First-principles data

According to GW (G0W0 from r2SCAN), C12H10Br2ZnN2O4 (P-1) (on the lattice of C12H10Cl2ZnN2O4) has a calculated band-gap energy of 4.32 eV.

According to SCAN+rVV10, CaAg6Sn2 (P4/mmm) has a ΔH_f of -0.16 eV per atom.